trigonal Au5Co15N4 (space group P-3m1), elements: metals by DFT (r2SCAN) => energy of the cheapest swap of two unlike atoms 1.10 eV